Calculated properties

Calculations on Ni$_2$Nb(001) surface (I4/mmm) (7.8 Å thick) with MS1 yield a calculated band gap of 0.00 eV.

Calculations on BiAu$_3$Mg$_2$ (P4/mmm) with HSE12s yield a calculated band gap of 0.00 eV.

With vdW-DF-C09, we obtain for Ag$_3$IrY$_4$(110) surface (P4/mmm) (9.9 Å thick) a calculated band gap of 0.00 eV.

With HSE06 hybrid DFT, we obtain for Pt$_3$Ni$_3$CoFe (C2/m) a calculated band gap of 0.00 eV.

Calculations on Si$_8$P$_7$N (Cm) with GGA-PBEsol yield a calculated band gap of 0.00 eV.

With HSE06 hybrid DFT, we obtain for GaLa$_6$Sb$_2$(10$\bar{1}$0) surface (P$\bar{6}$2m) (7.4 Å thick) a calculated band gap of 0.00 eV.

With HSE06 hybrid DFT, we obtain for CrNbTaBa$_3$O$_9$ (P3m1) a calculated band gap of 0.00 eV.

Calculations on CdSiSb2 (I-42d) with HSE12 yield a calculated band gap of 1.12 eV.

With HSE06 hybrid DFT, we obtain for Sn$_2$SrCs$_2$Se$_4$(010) surface (C2/m) (6.3 Å thick) (remark: doubtful: the cells may differ in a second way, such as a distortion that only some of them made, so their differences needn't come from the stated change) a calculated band gap of 2.29 eV.

With HISS, we obtain for AlCdSbS(11$\bar{2}$0) surface (R3m) (8.5 Å thick) a calculated band gap of 2.40 eV.

Calculations on CuLaBaS$_3$ (Cmcm) with TPSSh yield a calculated band gap of 2.01 eV.

Calculations on AgAu$_4$Pd$_4$ (I4/mmm) with mBEEF yield a calculated band gap of 0.00 eV.

With r2SCAN meta-GGA, we obtain for La$_4$Ba$_4$Sb$_3$As (Amm2) a calculated band gap of 0.00 eV.

With N12-SX, we obtain for NiCdF$_4$(010) surface (Cmmm) (10.4 Å thick) a calculated band gap of 3.89 eV.

With r2SCAN meta-GGA, we obtain for Ag$_2$Cu$_2$Ac$_4$O$_4$SeS$_3$ (Fmm2) a calculated band gap of 1.67 eV.

Calculations on Cu$_4$NiCo(11$\bar{2}$0) surface (P3m1) (7.5 Å thick) with HSE06 hybrid DFT yield a calculated band gap of 0.00 eV.